At the r2SCAN+rVV10 with HSE06 band edges level, interstitial carbon (C_{i}) in h-boron nitride (optimal growth conditions for doping, C at 0 eV on a chemical-potential scale where the pure element is 0) (remark: a lower state may be missing; an unsure finite-size correction; not checked against measurements) shows a formation energy with Fermi level at valence band top (charge +2) of 3.96 eV.

At the r2SCAN+rVV10 with HSE06 band edges + a hydrogenic model with r2SCAN's band mass level, a substitutional zirconium impurity at the indium site (ZrIn) in In3AlAs4 (No. 215) (ordered alloy, under the most favorable growth conditions for the defect, Δμ_Zr = -2 eV and Δμ_In = 0 eV relative to the elemental phases) (remark: not checked against measurements) shows a formation energy with Fermi level at valence band top (charge 0) of 2.12 eV.

According to r2SCAN with HSE06 band edges, interstitial boron (B_{i}) in ferroelectric orthorhombic zirconia (with the chemical potential of boron at 0 eV with respect to the elemental reference phase) (remark: a lower state may be missing; not checked against measurements) has a formation energy with Fermi level at valence band top (charge +3) of -8.34 eV, a formation energy with Fermi level at valence band top (charge +2) of -4.02 eV, a formation energy with Fermi level at valence band top (charge +1) of -0.13 eV, a formation energy with Fermi level at valence band top (charge 0) of 4.09 eV, a formation energy with Fermi level at valence band top (charge -1) of 7.97 eV and a formation energy with Fermi level in mid gap of -0.09 eV.

At the HSE06 level, a substitutional phosphorus impurity at the oxygen site (PO) in corundum-type gallium oxide (chemical potentials referenced to the elemental phases) (remark: an unsure finite-size correction; not checked against measurements) shows a formation energy with Fermi level at valence band top (charge +7) of -11.02 eV.

At the r2SCAN+rVV10 with HSE06 band edges level, a substitutional silicon impurity at the cadmium site (SiCd) in wurtzite cadmium selenide (dopant-favourable growth limit, (Δμ_Si, Δμ_Cd) = (0, -0.61) eV with respect to the elements) (remark: not checked against measurements) shows a formation energy with Fermi level at valence band top (charge +2) of -1.10 eV and a formation energy with Fermi level in mid gap of 0.49 eV.

According to r2SCAN with HSE06 band edges, a substitutional titanium impurity at the zirconium site (TiZr) in HfZrO4 (HZO) (No. 2) (ordered alloy, under the most favorable growth conditions for the defect, Δμ_Ti = -7.8 eV and Δμ_Zr = -9.04 eV relative to the elemental phases) (remark: not checked against measurements) has a formation energy with Fermi level at valence band top (charge 0) of 0.48 eV, a formation energy with Fermi level at valence band top (charge -1) of 4.47 eV, a formation energy with Fermi level at valence band top (charge -2) of 9.47 eV and a formation energy with Fermi level in mid gap of 0.48 eV.

At the r2SCAN with HSE06 band edges level, a substitutional nickel impurity at the strontium site (NiSr) in cubic strontium titanate (dopant-favourable growth limit, (Δμ_Ni, Δμ_Sr) = (-1.31, -6.09) eV with respect to the elements) (remark: not checked against measurements) shows a formation energy with Fermi level at valence band top (charge +2) of -0.66 eV, a formation energy with Fermi level at valence band top (charge +1) of 0.00 eV, a formation energy with Fermi level at valence band top (charge 0) of 1.60 eV, a formation energy with Fermi level at valence band top (charge -1) of 4.42 eV, a formation energy with Fermi level at valence band top (charge -2) of 8.10 eV and a formation energy with Fermi level in mid gap of 1.60 eV.

At the r2SCAN+rVV10 with HSE06 band edges level, Si on Sb's site in zinc-blende InSb (F-43m) (in the growth that favours it most, with chemical potentials relative to the elements of 0 eV for Si and -0.41 eV for Sb) (remark: an unsure finite-size correction; not checked against measurements) shows a formation energy with Fermi level at valence band top (charge -1) of 0.97 eV and a formation energy with Fermi level in mid gap of 0.79 eV.

At the r2SCAN with HSE06 band edges level, a substitutional arsenic impurity at the tantalum site (AsTa) in B-tantalum pentoxide (dopant-favourable growth limit, (Δμ_As, Δμ_Ta) = (-2.57, -8.07) eV with respect to the elements) (remark: not checked against measurements) shows a formation energy with Fermi level at valence band top (charge +2) of 0.66 eV, a formation energy with Fermi level at valence band top (charge 0) of 1.82 eV, a formation energy with Fermi level at valence band top (charge -1) of 5.27 eV, a formation energy with Fermi level at valence band top (charge -2) of 7.88 eV and a formation energy with Fermi level in mid gap of 1.82 eV.

According to r2SCAN with HSE06 band edges, a substitutional carbon impurity at the oxygen site (CO) in t-hafnium oxide (dopant-favourable growth limit, (Δμ_C, Δμ_O) = (0, -4.55) eV with respect to the elements) (remark: not checked against measurements) has a formation energy with Fermi level at valence band top (charge +5) of -12.64 eV, a formation energy with Fermi level at valence band top (charge +4) of -9.48 eV, a formation energy with Fermi level at valence band top (charge +3) of -6.14 eV, a formation energy with Fermi level at valence band top (charge +2) of -2.53 eV, a formation energy with Fermi level at valence band top (charge +1) of 0.26 eV and a formation energy with Fermi level at valence band top (charge 0) of 3.58 eV.

According to r2SCAN+rVV10 with HSE06 band edges, interstitial nickel (Ni_{i}) in As2Se3 (arsenic triselenide) (No. 12) (optimal growth conditions for doping, Ni at -0.79 eV on a chemical-potential scale where the pure element is 0) (remark: a lower state may be missing; not checked against measurements) has a formation energy with Fermi level at valence band top (charge +4) of 0.84 eV, a formation energy with Fermi level at valence band top (charge +2) of 0.46 eV, a formation energy with Fermi level at valence band top (charge +1) of 0.75 eV, a formation energy with Fermi level at valence band top (charge 0) of 1.14 eV and a formation energy with Fermi level in mid gap of 1.14 eV.

At the r2SCAN with HSE06 band edges + a hydrogenic model with r2SCAN's band mass level, a substitutional tin impurity at the zinc site (SnZn) in wurtzite zinc oxide (No. 186) (dopant-favourable growth limit, (Δμ_Sn, Δμ_Zn) = (0, -0.48) eV with respect to the elements) (remark: not checked against measurements) shows a formation energy with Fermi level at valence band top (charge +1) of -0.86 eV.